Crystal & Symmetry & Case & Method & Result \\
\hline
Co2FeIn & Immm & - & HSE06 hybrid DFT & density of states within about 0.4 eV of the Fermi level 0.463 states/eV per atom; spin polarisation near the Fermi level -50.47 %; largest spin moment on one atom 3.391 μB \\
Zr2Si & I4/mcm & Bi substituting for Si, 1 in 8 & HSE06 hybrid DFT & density of states within about 0.4 eV of the Fermi level 0.358 states/eV per atom \\
ScGe2BiSe5 & P3m1 & Li substituting for Ge (site 2 of 2), 1 in 8 & vdW-DF3-opt2 & density of states within about 0.4 eV of the Fermi level 0.168 states/eV per atom \\
IrSn intermetallic & P$\bar{3}$m1, no. 164 & Mg$_\text{Sn}$, 1 in 18 & HISS & density of states within about 0.4 eV of the Fermi level 0.287 states/eV per atom \\
Hf$_{2}$Zr$_{2}$Al$_{2}$C$_{5}$ (hafnium zirconium aluminum carbide) & Cm, no. 8 & - & r2SCAN meta-GGA & density of states within about 0.4 eV of the Fermi level 0.302 states/eV per atom \\
TaW$_{6}$Al intermetallic & P4/mmm, no. 123 & - & r2SCAN+SOC & density of states within about 0.4 eV of the Fermi level 0.592 states/eV per atom \\
Hf4Ni3P8 & P-4m2 & - & r2SCAN meta-GGA & density of states within about 0.4 eV of the Fermi level 0.387 states/eV per atom \\
Ti$_{3}$C$_{2}$Si & P6$_{3}$/mmc, no. 194 & - & rMS-RPBEl & density of states within about 0.4 eV of the Fermi level 0.296 states/eV per atom \\
Y$_{2}$Sc$_{2}$CSb$_{2}$ & I4/mmm, no. 139 & Sb$_\text{Y}^{0}$, 35-atom cell & HSE06 hybrid DFT & density of states within about 0.4 eV of the Fermi level 0.570 states/eV per atom \\
La$_{4}$Ni$_{3}$O$_{8}$ (lanthanum nickel oxide) & I4/mmm, no. 139 & - & SCAN+rVV10 & density of states within about 0.4 eV of the Fermi level 0.229 states/eV per atom \\
Fe$_{2}$Pt$_{3}$Ni$_{3}$ intermetallic & Pmmm, no. 47 & Pt$_\text{Ni}^{0}$ (site 3 of 3), 32-atom cell & r2SCAN meta-GGA & density of states within about 0.4 eV of the Fermi level 0.626 states/eV per atom; spin polarisation near the Fermi level -56.62 %; net spin moment of the cell 41.23 μB; largest spin moment on one atom 3.435 μB \\
Ta$_{2}$Fe$_{3}$Ni intermetallic & R$\bar{3}$m, no. 166 & - & HLE17 & density of states within about 0.4 eV of the Fermi level 1.087 states/eV per atom; spin polarisation near the Fermi level -7.95 %; largest spin moment on one atom 2.213 μB \\